compound	space group	case	method	remark	calculated band gap [eV]
Ba2CuInO3S	No. 129	-	M06-SX	-	2.1
Ba2SrCu3As3	No. 155	-	hybrid DFT (HSE06)	doubtful	0.4
Ti4Ru5Al	No. 123	+2.4% strain along the [100] axis, no transverse cell relaxation	DFT (r2SCAN)	-	0.0
Au2CuIn	No. 139	-	hybrid DFT (HSE06)	-	0.0
RhPdAs	No. 129	-0.8% [100] uniaxial strain	TASK	-	0.0
ordered As2S1.5Te1.5	-	freestanding sheet, strained +3% along both in-plane axes	DFT (PBEsol)	-	0.7
Ag5F4Br	No. 87	-	DFT (PBEsol)	-	0.0
Pt12In2AlGa	I4/mmm	-	DFT (PBEsol)	-	0.0
AgAuAl	No. 38	-	DFT (r2SCAN)	-	0.0
Y3ScIn4	No. 229	-	HSE12s	-	0.0
C10HgMn2O10	P-1	+4.5% biaxial strain in the (010) plane	vdW-DF-C09	-	3.0
Fe10Ga5Si	Immm	-	WC	-	0.0
HfSiC2	No. 115	-	vdW-DF2	-	0.0
PtPdSe3S	No. 1	-	rev-vdW-DF2	doubtful: it relaxed to a cell whose proportions differ from the given one's by over 8%	0.0
P2S2Se	No. 71	-	revTPSS	-	0.0
BaAgSbO4	No. 112	-	hybrid DFT (HSE06)	-	3.1